Simulation summary

formula	system	functional	remark	nuclear quadrupole coupling constant C_Q of ²H [MHz]	quadrupole asymmetry parameter η
amorphous phase of InGaZnO4 (3 K/ps quench)	H atom (of a hydroxyl; nearest O at 0.975 and 1.89 Å; its O has In at 2.18 Å (which has 5 O), In at 2.26 Å (4 O)) at interstitial H (charge -1; as a hydroxyl; nearest metals Ga at 2.4 Å, In at 2.5 Å, Zn at 2.6 Å, In at 2.6 Å and Ga at 3.5 Å)	LAK on r2SCAN geometries	such values missed their lab check, which had only other elements; a learned potential made the glass; metals trap two of the electrons, and in HSE06 such forms are almost never as stable as charge +1; includes a lasting rearrangement of the glass	0.260	0.09
amorphous 1:2:1 indium-gallium-zinc oxide	H atom (neighbours Ga at 1.66 Å (which has 4 O), Zn at 1.92 Å (3 O), In at 2.40 Å (5 O); nearest O at 2.58 and 2.60 Å) at an O vacancy holding two H (charge 0; as two H on metals; the missing O was bonded to 1 In, 2 Ga and 1 Zn; nearest metals Zn at 1.9 Å, Ga at 2.0 Å, In at 2.2 Å, Ga at 3.0 Å and Ga at 3.2 Å)	LAK on r2SCAN geometries	such values missed their lab check, which had only other elements; a learned potential made the glass; includes a lasting rearrangement of the glass	0.058	0.40
amorphous In-Ga-Zn oxide (In:Ga:Zn = 1:3:6)	H atom (of a hydroxyl; nearest O at 0.970 and 2.25 Å; its O has Zn at 1.98 Å (which has 4 O), In at 2.13 Å (5 O)) at an O vacancy holding two H (charge +2; as one H on metal and a hydroxyl; the missing O was bonded to 1 Ga and 3 Zn; nearest metals Ga at 1.8 Å, Zn at 2.1 Å, Zn at 2.3 Å, Zn at 2.8 Å and Zn at 3.3 Å)	DFT (r2SCAN)	such values missed their lab check, which had only other elements; a learned potential made the glass; the structure isn't a minimum in HSE06	0.286	0.09
amorphous 1:1:2 indium-gallium-zinc oxide	H atom (of a hydroxyl; nearest O at 0.986 and 1.75 Å; its O has Zn at 1.97 Å (which has 4 O), In at 2.13 Å (6 O)) at interstitial H (charge +1; as a hydroxyl; nearest metals Zn at 2.6 Å, In at 2.6 Å, In at 2.8 Å, Zn at 2.8 Å and Ga at 3.0 Å)	HSE06 on r2SCAN geometries	such values missed their lab check, which had only other elements; a learned potential made the glass	0.226	0.11
amorphous In-Ga-Zn oxide (In:Ga:Zn = 3:1:2)	H atom (neighbours Ga at 1.55 Å (which has 3 O), In at 2.35 Å (5 O); nearest O at 2.57 and 2.70 Å) at an O vacancy holding one H (charge -1; as H on metal; the missing O was bonded to 2 In and 1 Ga; nearest metals Ga at 1.8 Å, In at 2.2 Å, In at 2.4 Å, Ga at 3.4 Å and Zn at 3.5 Å)	DFT (r2SCAN)	such values missed their lab check, which had only other elements; a learned potential made the glass; it may ionize in a larger cell; metals trap two of the electrons, and in HSE06 such forms are almost never as stable as charge +1	0.087	0.07
amorphous In-Ga-Zn oxide (In:Ga:Zn = 1:3:2)	H atom (neighbours In at 1.73 Å (which has 3 O), Zn at 1.91 Å (4 O); nearest O at 2.31 and 2.60 Å) at interstitial H (charge -1; as H on metal; nearest metals In at 1.7 Å, Zn at 1.9 Å, Ga at 2.3 Å, Ga at 2.9 Å and In at 3.3 Å)	HSE06 on r2SCAN geometries	such values missed their lab check, which had only other elements; a learned potential made the glass; usually not the lowest form at this charge	0.075	0.20
amorphous 3:2:1 indium-gallium-zinc oxide	H atom (neighbours Ga at 1.59 Å (which has 3 O), Zn at 1.94 Å (4 O); nearest O at 2.63 and 2.74 Å; H at 2.24 Å) at an O vacancy holding two H (charge 0; as two H on metals; the missing O was bonded to 2 In, 1 Ga and 1 Zn; nearest metals Zn at 1.9 Å, Ga at 2.1 Å, In at 2.5 Å, In at 3.1 Å and In at 3.6 Å)	HSE06 on r2SCAN geometries	such values missed their lab check, which had only other elements; a learned potential made the glass	0.080	0.13
amorphous In-Ga-Zn oxide (In:Ga:Zn = 10:1:1)	H atom (of a hydroxyl; nearest O at 0.994 and 1.68 Å; its O has Zn at 1.98 Å (which has 5 O), Zn at 2.11 Å (4 O), In at 2.28 Å (5 O)) at an O vacancy holding two H (charge +2; as one H on metal and a hydroxyl; the missing O was bonded to 2 In, 1 Ga and 1 Zn; nearest metals In at 2.1 Å, Zn at 2.2 Å, In at 2.2 Å, Ga at 2.4 Å and Ga at 3.7 Å)	DFT (r2SCAN)	such values missed their lab check, which had only other elements; a learned potential made the glass	0.207	0.04
amorphous 3:1:1 indium-gallium-zinc oxide	H atom (neighbours In at 1.79 Å (which has 5 O), Zn at 1.85 Å (4 O); nearest O at 2.42 and 2.48 Å) at interstitial H (charge -1; as H on metal; nearest metals In at 1.8 Å, Zn at 1.9 Å, Ga at 2.7 Å, In at 2.9 Å and In at 3.3 Å)	HSE06 on r2SCAN geometries	such values missed their lab check, which had only other elements; a learned potential made the glass; usually not the lowest form at this charge	0.043	0.72
amorphous In-Ga-Zn oxide (In:Ga:Zn = 1:1:4)	H atom (neighbours Ga at 1.53 Å (which has 3 O); nearest O at 2.46 and 2.48 Å) at interstitial H (charge -1; as H on metal; nearest metals Ga at 1.5 Å, Ga at 2.3 Å, Zn at 2.5 Å, Zn at 3.0 Å and Ga at 3.1 Å)	HSE06 on r2SCAN geometries	such values missed their lab check, which had only other elements; a learned potential made the glass; usually not the lowest form at this charge	0.084	0.06